CsCl-type RhAl(110) / 4 atomic planes of hcp Ru(0001) / CsCl-type RhAl(110) junction, bottom layer first, 5, 10 and 5 surface cells matched in that order, strain at most 3.3%, close-packed rows parallel / DFT (PBEsol) (remark: the same calculation in r2SCAN missed its lab check; an idealized interface) / Wad of the Ru/upper RhAl interface: 4.20 J m-2
interface between bcc Ta(110) and hcp Ru(0001), lowest-energy arrangement of 3 small cells, stack read upward, surface cells matched 9:11, imposed strain up to 0.1%, close-packed-row misorientation 5°, two-plane interfacial mixing by random swaps of ~25% of those planes' atoms / r2SCAN meta-GGA (remark: this method missed its lab check; the mixing is imposed, and needn't be stable) / adhesion work Wa of Ru on underlying Ta, inclusive of the demixing energy: 5.88 J m-2